Within HSE06 on r2SCAN geometries, an O atom (bonded to 2 Ga and 1 Zn; 3.51 Å from the defect) at interstitial H (charge -1; as a hydroxyl; nearest metals Ga at 2.4 Å, Zn at 2.5 Å, Ga at 2.5 Å, Zn at 2.7 Å and Zn at 2.8 Å) in InGaZnO4 quenched into the amorphous state at 3 K ps⁻¹ (remark: such values missed their lab check; a learned potential made the glass; it may ionize in a larger cell; metals trap two of the electrons, and in HSE06 such forms are almost never as stable as charge +1; includes a lasting rearrangement of the glass) is found to have a C_Q(¹⁷O) of 5.18 MHz.
An O atom (bonded to 1 In and 2 Ga; 3.47 Å from the defect) at an O vacancy holding one H (charge -1; as H on metal; the missing O was bonded to 1 In, 1 Ga and 1 Zn; nearest metals In at 2.2 Å, In at 2.6 Å, Ga at 3.3 Å, Zn at 3.6 Å and Ga at 3.8 Å) in amorphous In-Ga-Zn oxide (In:Ga:Zn = 2:1:1) was studied in r²SCAN (remark: such values missed their lab check; a learned potential made the glass; it may ionize in a larger cell; metals trap two of the electrons, and in HSE06 such forms are almost never as stable as charge +1; includes a lasting rearrangement of the glass), where its C_Q(¹⁷O) equals 5.95 MHz and its quadrupole asymmetry parameter η equals 0.59.
Within r2SCAN with semicore states, an O atom (bonded to 1 In, 2 Ga and 1 Zn at 1.99 to 2.25 Å) in In-Ga-Zn oxide (amorphous, 3:1:2 metal atomic ratio) (non-defective cell, melt-quench realization 7) (remark: such values missed their lab check; a learned potential made the glass; the sign means little, as η is near 1) is found to have a C_Q(¹⁷O) of -3.20 MHz.
Within LAK on r2SCAN geometries, an O atom (bonded to 2 Ga and 2 Zn at 1.91 to 2.17 Å) in amorphous In-Ga-Zn oxide (In:Ga:Zn = 1:3:2) (defect-free, quenched sample 3) (remark: such values missed their lab check; a learned potential made the glass; the sign means little, as η is near 1) is found to have a C_Q(¹⁷O) of -2.77 MHz.